Computed values

Calculations on CuGePS in No. 160 with r²SCAN+rVV10 yield a density of 4.47 g/cm³, an energy above competing phases of -13 meV/atom and a cohesive energy of 4.00 eV/atom.
With r²SCAN, we obtain for NbW₄ in No. 12 a density of 16.94 g/cm³, an energy above competing phases of 9 meV/atom, a cohesive energy of 7.71 eV/atom and a states at Fermi level of 0.37 per eV per atom.